DFT results

| Compound | Case | Theory | Remark | Ground-state partial charge on In from Bader analysis [e] | Final-state Bader charge of In, including the core-hole charge [e] | Initial-state ΔBE(In 3d5/2) range across like atoms (max − min) [eV] |
|---|---|---|---|---|---|---|
| hydroxylated bixbyite In2O3(111), with 3.4 bridging OH per nm² | surface In atom (bonded to 5 O, and to O of the adsorbate; 1.7 Å below the adsorbate-free surface's top heavy atom; one of 2 alike) beside the adsorbed product of the step O-H* + MoO2Cl2 → O-MoO2Cl* + HCl, coverage 0.56 per nm² | r2SCAN on r2SCAN+rVV10 geometries | the product may have lower forms | 1.93 | 2.37 | 0.17 |